formula & space group & system & functional & result & experimental value \\
\hline
Fe$_{5}$RhPt$_{2}$ & I4/mmm, No. 139 & under biaxial strain of +1% in the (001) plane & PBEsol & a-axis lattice constant 5.319 Å; unit-cell parameter c 7.227 Å; density 12.54 g/cm^3; average distance from each atom to its closest neighbor 2.608 Å; shortest Fe–neighbor distance in the first coordination shell 2.608 Å; longest Fe–X distance (X = first-shell neighbor) 2.660 Å & - \\
Ni$_{5}$GeSi & P4/mmm, No. 123 & - & r2SCAN & a-axis lattice constant 3.620 Å; unit-cell parameter c 6.134 Å; density 8.143 g/cm^3; average distance from each atom to its closest neighbor 2.327 Å; shortest Ni–neighbor distance in the first coordination shell 2.262 Å; longest Ni–X distance (X = first-shell neighbor) 2.713 Å & - \\
Ag4Sn & C2/m & +1.2% biaxial strain in the (100) plane & r2SCAN & a-axis lattice constant 9.287 Å; lattice constant b 4.303 Å; unit-cell parameter c 6.617 Å; density 9.826 g/cm^3; average distance from each atom to its closest neighbor 2.899 Å; shortest Ag–neighbor distance in the first coordination shell 2.892 Å & unstrained Ag4Sn (Mg type (hP2), P63/mmc): density = 10 g/cm³ \\
Rb$_{2}$InBiBr$_{6}$ & R3, No. 146 & - & HSE06 & a-axis lattice constant 8.281 Å; unit-cell parameter c 20.93 Å; density 3.905 g/cm^3; average distance from each atom to its closest neighbor 3.031 Å & - \\